First-principles data

Within GGA-PBEsol, the neutral Pd vacancy (site 5 of 5) in MgSc3Pd12 in P4/mmm, No. 123 (32 atoms per supercell, pure elements as reference) is found to have a formation enthalpy of 1.61 eV.